formula & symmetry & functional & remark & result \\
\hline
monolayer WSe2 on Cr(110) & - & r2SCAN+rVV10 with HSE06 band edges & this method failed a lab check: a barrier's change between two contacts, against spectra & Schottky barrier Φn 0.759 eV; Schottky barrier Φp 0.990 eV \\
I4/mmm WSi2(110) on Fd-3m Ge(111) & - & r2SCAN+rVV10 & - & d_min (film–substrate) 2.43 Å; dipole-induced potential shift at the interface -0.671 eV \\
V16Zn5Ga3C6 & P-6m2 & r2SCAN meta-GGA & - & crystal density 6.39 g cm⁻³; cohesive energy 4.88 eV/atom; DOS(EF) 0.655 per eV per atom \\
RuAl (110)/spinel-type MgAl2O4 (001) interface & - & r2SCAN+rVV10 with HSE06 band edges & - & Schottky barrier Φn 3.11 eV \\
In (101)/Ti-ended 211 MAX-type Ti2AlN (0001) interface & - & r2SCAN+rVV10 & - & ideal work of separation 3.00 J/m^2; adhesion energy Wad (capped at twice the metal's surface energy) 1.03 J/m^2; contact angle 0 degrees; interface spacing 2.33 Å \\
P63/mmc C(0001) on Fm-3m K2Se(111) & - & r2SCAN+rVV10 & this method failed a lab check: work of separation & ideal work of separation 0.231 J/m^2 \\
cubic Ho2 Pt1 Ru1 & Fm-3m, no. 225 & r2SCAN meta-GGA & - & crystal density 13.22 g cm⁻³; formation energy with respect to competing phases 49 meV/atom; DOS(EF) 0.39 per eV per atom \\
RhSi/InGaP2 (001) Schottky junction & - & r2SCAN meta-GGA & - & interface energy 1.17 J/m^2 \\